Calculated properties

compound & symmetry & system & functional & remark & directionally averaged hole effective mass (harmonic mean) [mₑ] \\
\hline
Sr2HfTiO6 & P4/mmm & at 12 GPa & optB88-vdW & doubtful & 1.164 \\
tetragonal Lu1 Nb1 O8 Si2 & I$\bar{4}$m2 & - & RPBE & - & 3.575 \\
monoclinic Cu2 In1 O4 Y1 & C2/m & cell parameters taken from ScCu$_2$InO$_4$ & LDA & doubtful & 3.659 \\
monoclinic Ga5 In1 N6 & Cm & +3% uniaxial deformation along [001], cell otherwise fixed & GLLB-SC & - & 0.481 \\